{"compound": "Ge2SSe", "system": "two-dimensional crystal, in-plane εxx = εyy = -1.2%", "method": "PBE", "electron affinity [eV]": 3.37}
{"compound": "HfTiN2", "space_group": "Pmmn", "system": "-1% biaxial strain in the (001) plane", "method": "r2SCAN", "volume [Å³ per atom]": 10.5}
{"compound": "W2AlC", "space_group": "P63/mmc", "method": "r2SCAN", "formation energy [eV per atom]": 0.01}
{"compound": "TiSn3O8", "space_group": "Pmmm", "system": "on the lattice of HfSn3O8", "method": "r2SCAN", "calculated band gap [eV]": 1.23}